Calculated properties

r2SCAN meta-GGA gives RuSi (Pm$\bar{3}$m, cubic) ([221] tensile deformation with full transverse and shear relaxation) (remark: past the first instability in r2SCAN) a transverse strain along [1$\bar{1}$0] at 22.5% tensile strain of -5.9 %, a transverse strain along [1$\bar{1}$0] at 25% tensile strain of -6.4 %, a transverse strain along [1$\bar{1}$0] at 27.5% tensile strain of -6.8 % and a transverse strain along [1$\bar{1}$0] at 30% tensile strain of -7.3 %.
G0W0@ωB97X-D3(BJ)//ωB97X-D3(BJ) predicts that gaseous MoCl5(OSiMe3) (name: pentachloro(trimethylsiloxo)molybdenum) (remark: not checked against measurements) has a binding energy of occupied level 1, counted from the highest, with levels of like energy grouped of 10.5 eV, a binding energy of occupied level 2, counted from the highest, with levels of like energy grouped of 11.1 eV, a binding energy of occupied level 3, counted from the highest, with levels of like energy grouped of 11.4 eV, a binding energy of occupied level 4, counted from the highest, with levels of like energy grouped of 11.4 eV, a binding energy of occupied level 5, counted from the highest, with levels of like energy grouped of 11.4 eV and a binding energy of occupied level 6, counted from the highest, with levels of like energy grouped of 11.5 eV.
r2SCAN meta-GGA gives the 12 O atoms (those within 4 Å of the defect) at interstitial H (charge -1; as H on metal; nearest metals Ga at 1.6 Å, Zn at 2.2 Å, Zn at 2.6 Å, Ga at 3.1 Å and Ga at 3.2 Å) in amorphous phase of In-Ga-Zn-O with 1:2:1 cation stoichiometry (remark: not checked against measurements; a learned potential made the glass; usually not the lowest form at this charge; includes a lasting rearrangement of the glass; without the cell's charged background, about 0.2 eV higher per unit of positive charge) a mean initial-state chemical shift in O 1s binding energy with respect to the same sites in the defect-free host of -0.19 eV.
r2SCAN+rVV10 gives the reaction N(g) → N(surface) on CoSi$_2$(111) with an Si-Co-Si surface trilayer, originally bare, with an adsorbed N density of 16.4 atoms nm⁻² (cell area 1.10 nm²) (remark: not checked against measurements; a rebuilt layer, which a real surface needn't reach; r2SCAN+rVV10's magnetism here may be an artefact) a mean ΔE$_{rxn}$ from zero up to this coverage of -6.18 eV.
ωB97M-V//ωB97X-D3(BJ) predicts that the gas-phase dissociative electron attachment e⁻ + LaCp2(SiH3) → LaCp(SiH3) + Cp⁻ (remark: not checked against measurements) has a thermochemical onset at 0 K of 2.77 eV.
r2SCAN meta-GGA gives an O atom (bonded to 1 In and 3 Zn; 3.30 Å from the defect) at an O vacancy holding one H (charge -1; as H on metal; the missing O was bonded to 1 In, 1 Ga and 2 Zn; nearest metals In at 1.7 Å, Zn at 2.1 Å, Zn at 2.2 Å, Ga at 2.6 Å and Ga at 3.5 Å) in amorphous phase of In-Ga-Zn-O with 1:1:2 cation stoichiometry (remark: not checked against measurements; a learned potential made the glass; metals trap two of the electrons, and in HSE06 such forms are almost never as stable as charge +1; without the cell's charged background, about 0.2 eV higher per unit of positive charge; with the core hole its sign may differ) an initial-state O 1s core-level binding energy shift relative to the O average in the defect-free film of 0.23 eV and an O 1s binding energy shift without final-state effects, relative to the same atom in the absence of the defect of 0.08 eV.
ωB97X-D3(BJ) predicts that the vapor-phase ligand metathesis of VCl4 with SiH2Cl2 giving VHCl3 and SiHCl3 has a Δ‡S at 298 K and 1 bar (doublet PES, referenced to separated reactants) of -161.3 J/(mol K) and a zero-point vibrational energy contribution to the enthalpy of activation from separated reactants along the doublet path of 4.5 kJ/mol.
all-electron r2SCAN ΔSCF on r2SCAN+rVV10 geometries predicts that a C atom (bonded to 3 H and C) of gaseous N,N'-dimethylacetamidine (HMe-amd) (isolated molecule) has a C 1s CLS relative to C coordinated to 4 H in an isolated CH$_4$ molecule of 0.06 eV.
r2SCAN on HSE06 geometries gives a defect pair of magnesium incorporated on the hafnium sublattice and scandium incorporated on the hafnium sublattice (Mg$_{Hf}$–Sc$_{Hf}$) in polar orthorhombic HfO$_2$ (Pca2$_1$, orthorhombic) (charge 0, spin 1/2, about C1 symmetry, nucleus: O with 3 Hf at 2.05 to 2.26 Å, 2.48 Å from the atom with the most spin) (remark: a lower, rearranged state exists; the electron may be partly the host's own; in a test radical the isotropic part was over 25% off the all-electron value) an isotropic hyperfine interaction with the oxygen-17 nucleus of -30.6 MHz and a uniaxial hyperfine constant b of the oxygen-17 nucleus (A∥ = a + 2b) of -26.1 MHz.
RPBE ΔSCF on r2SCAN+rVV10 geometries predicts that an O atom (in OH; bonded to H, and to 2 Pd of the surface; donating an H bond to O) of reacted H2O2 (split into 2 × OH (on Pd)) on bare Pd(111) (coverage 0.95 per nm²) (remark: not checked against measurements; other products may be lower) has an O 1s CLS (ref. O bonded to H and O in gaseous H$_2$O$_2$, work function of the adsorbate-free surface added) of -6.14 eV.
DD-PBE0 on HSE06 geometries gives vanadium incorporated on the lanthanum sublattice in hexagonal La$_2$O$_3$ (charge +1, spin 1/2, about Cs symmetry, nucleus: La with 7 O at 2.37 to 2.72 Å, 3.97 Å from the atom with the most spin, mean of 2 alike) a net unpaired spin inside the atomic Voronoi polyhedron of 0.001 electrons.
HSE06 hybrid DFT gives F on O's site next to Ta on Hf's site in HfZrO4 (Pc) (polar orthorhombic phase, Hf and Zr in alternate (001) planes, charge -1, spin 1/2, on the O site with 2 Hf and 2 Zr at a mean 2.19 Å, about C1 symmetry, nucleus: O with 1 Ta at 2.09 Å, 2 Zr at 2.09 to 2.10 Å and 1 Hf at 2.48 Å, 2.09 Å from the atom with the most spin) (remark: this charge is never the stable one) a smallest-magnitude principal value of the ¹⁷O hyperfine tensor of 2.98 MHz, a ¹⁷O HFC principal value A$_{ii}$ (second largest in magnitude) of 5.59 MHz, a ¹⁷O HFC principal value A$_{ii}$ (greatest in magnitude) of -12.8 MHz and a core-polarisation term of the isotropic ¹⁷O HFCC of 3.20 MHz.
ωB97M-V//ωB97X-D3(BJ) predicts that the gas-phase ion-pair formation e⁻ + SbH(tBu)2 → SbH(tBu)⁻ + tBu⁺ + e⁻ (remark: not checked against measurements) has a thermochemical onset at 0 K of 7.42 eV.
r2SCAN+rVV10 with HSE06 band edges gives interstitial Pt in Bi3SbTe6 (R-3m) (an ordered alloy) (remark: a lower state may be missing; a further charge may be stable; this method missed its lab check) an only thermodynamically stable charge state of 0.00 e.
HSE06 on r2SCAN geometries gives an In atom (bonded to 5 O and 1 H; to 5 O without the defect; 1.90 Å from the defect) at an O vacancy holding one H (charge +1; as H on metal; the missing O was bonded to 4 In; nearest metals In at 1.9 Å, In at 2.2 Å, In at 2.2 Å, In at 2.7 Å and In at 3.4 Å) in amorphous In$_2$O$_3$ (a-In$_2$O$_3$) (remark: such values missed their lab check, which had only other elements; a learned potential made the glass) a ¹¹⁵In quadrupolar coupling constant C_Q of -179 MHz.
r2SCAN+rVV10 predicts that one NH3 molecule in non-crystalline Si$_4$O$_5$N$_2$ (at one cell's bottleneck, in a ring of 7 Si, 3 N and 4 O atoms, centred 1.95 Å from the nearest atom of the undisturbed glass, closest contact H to O 2.32 Å, at the transition state) (remark: a learned potential made the glass) has a q$_{Bader}$(molecule) of 0.01 e, a r$_{max}$ (longest bond in the molecule) of 1.018 Å, a maximum displacement magnitude among the glass matrix atoms of 0.75 Å and a strain energy E$_{strain}$ of the host glass of 0.75 eV.